Task: estimate the RPBE//rev-vdW-DF2 result for Ni(CH3C(O)CHC(CH2)O)(acac) adsorbed on Ni(111) (acac: acetylacetonate) (remark: the same calculation in rev-vdW-DF2 missed its lab check).
Answer: energy of formation from Ni(s), CH4(g), H2O(g) and H2(g) 14.50 eV

Q: What does optB88-vdW//rev-vdW-DF2 give for cyclo-C(CHC)CCCHCH_ads at the Ir(111) surface (remark: the same calculation in rev-vdW-DF2 missed its lab check)?
A: The formation energy with CH4(g) and H2(g) as reference states is 8.22 eV.

Q: What does HSE06 give for interstitial H in amorphous In-Ga-Zn oxide (In:Ga:Zn = 5:1:6) (mean over sites, Fermi level at the conduction band minimum, against ½H2) (remark: a learned potential made the glass; not checked against measurements; some of its traps are shallow in r2SCAN, and may ionise in a larger cell)?
A: The defect formation energy E^f[X^q] for q = -1 is 0.68 eV.

Task: estimate the HSE06 result for an interstitial O2 molecule in amorphous In-Ga-Zn oxide (In:Ga:Zn = 4:1:1) (next to a cavity, relaxed structure at charge 0: triplet O2 bound to In through one O at 2.49 Å, second O not metal-bound, E_F at CBM, vs. O2(g)) (remark: a learned potential made the glass; not checked against measurements, and a related check on crystals missed; without dispersion; one site in one model).
Answer: defect formation energy E^f[X^q] for q = 0 1.50 eV and defect formation energy E^f[X^q] for q = -2 0.28 eV

Task: estimate the optB88-vdW//rev-vdW-DF2 result for atomic Cu adsorbed on Al-terminated θ-CuAl2(001) precovered with 10.9 Al per nm² (1.46 nm² of surface per periodic cell) (remark: the same calculation in rev-vdW-DF2 missed its lab check on clean surfaces).
Answer: formation energy with solid elemental Cu as reference -0.36 eV

Task: estimate the optB88-vdW//rev-vdW-DF2 result for atomic H adsorbed on Rh(111) precovered with 5.7 CO per nm² (1.57 nm² cell) (remark: the same calculation in rev-vdW-DF2 missed its lab check on clean surfaces).
Answer: formation energy relative to H2(g) -0.52 eV

Task: estimate the HSE06 result for interstitial H in amorphous In-Ga-Zn oxide (In:Ga:Zn = 1:3:2) (mean over 6 sites with 1 Ga + 1 Zn around the site, Fermi level at the conduction band minimum, against ½H2) (remark: a learned potential made the glass; not checked against measurements).
Answer: q = -1 formation energy (hydride-only data for q = -1) 0.83 eV

Q: What does optB88-vdW//rev-vdW-DF2 give for cyclo[CCCH(O)CHCHCH] adsorbed on Mo(321) (remark: the same calculation in rev-vdW-DF2 missed its lab check)?
A: The formation energy taking H2O(g), CH4(g) and H2(g) as reference states is 4.34 eV.

Q: What does HSE06 give for H interstitial near the interfaces of Hf0.5Zr0.5O2 on SiO2 on Si(001) (2.8 Å into the amorphous SiO2 from interface 3, the second interface of SiO2 with Hf0.5Zr0.5O2, bonded to 1 O at charge +1, bonded to 1 Si at charge -1, Fermi level at the VBM of Si, against H2 molecules) (remark: one site in one model; not checked against measurements)?
A: The E^f (q = +1) is -0.12 eV.

Task: estimate the optB88-vdW//rev-vdW-DF2 result for cyclo-CCCCHCH_ads at the Ru(10-15) surface (remark: the same calculation in rev-vdW-DF2 missed its lab check).
Answer: formation energy with CH4(g) and H2(g) as reference states 5.58 eV

Task: estimate the DD-PBE0 result for fluorine substituting for oxygen in amorphous InGaZnO4 with a low density of 5.24 g/cm³ (n-type limit (E_F at the CBM), chemical potentials set by ½F2 and ½O2, original first shell of the O site: Ga at 1.87 Å, In at 2.11 and 2.15 Å) (remark: a learned potential made the glass; not checked against measurements; one site in one model).
Answer: defect formation energy E^f[X^q] for q = +1 0.07 eV and defect formation energy E^f[X^q] for q = -1 0.51 eV

Q: What does DD-PBE0 give for interstitial O in non-crystalline In-Zn oxide of metal ratio In:Zn = 2:1 (at a site where it rests at charge 0 as a peroxide ion, with O bonded to In at 2.07 Å, In at 2.37 Å, and O bonded to Zn at 2.02 Å, In at 2.26 Å, In at 2.28 Å, Fermi level at the conduction band minimum, against ½O2) (remark: a learned potential made the glass; not checked against measurements, and a related check on crystals missed; one site in one model)?
A: The defect formation energy E^f[X^q] for q = 0 is 1.04 eV.

Task: estimate the HSE06 (relaxed in HSE06) result for a single water molecule incorporated molecularly or as two hydroxyl groups in amorphous indium gallium zinc oxide (In:Ga:Zn = 5:1:3) (at a site beside a void where it rests at charge 0 as two hydroxyls, with O bonded to Zn at 2.06 Å, In at 2.23 Å, In at 2.24 Å, and O bonded to Zn at 2.08 Å, In at 2.15 Å, In at 2.51 Å, Fermi level at the conduction band minimum, against water vapour) (remark: a learned potential made the glass; not checked against measurements, and a related check on crystals missed; without dispersion; one site in one model).
Answer: defect formation energy E^f[X^q] for q = 0 -0.76 eV

Q: What does HSE06 (relaxed in HSE06) give for F occupying the oxygen site in amorphous 3:1:2 In-Ga-Zn oxide (n-type limit (E_F at the CBM), chemical potentials set by ½F2 and ½O2, original first shell of the O site: Ga at 1.80 Å, In at 2.07 and 2.24 Å) (remark: a learned potential made the glass; not checked against measurements; one site in one model; the ion has left its site, so it's more like an interstitial near a neutral vacancy)?
A: The defect formation energy E^f[X^q] for q = -1 is 0.13 eV.

Task: estimate the optB88-vdW//rev-vdW-DF2 result for Si-terminated IrSi(011) slab (axes b < a < c) carrying adsorbed SiICH2CHCH2 (remark: the same calculation in rev-vdW-DF2 missed its lab check).
Answer: energy of formation from CH4(g), SiH4(g), HI(g) and H2(g) -0.18 eV

Task: estimate the HSE06 result for near-interfacial H_i defect in an a-Al2O3/a-InGaZn4O7 stack (d = 4.4 Å from interface 2 into a-InGaZn4O7, bonding: 1 O (q = +1), 1 In + 1 Zn (q = -1), E_F = VBM of a-InGaZn4O7, reference: molecular H2) (remark: one site in one model; its depth differs with its charge; not checked against measurements).
Answer: E^f (q = -1) 3.40 eV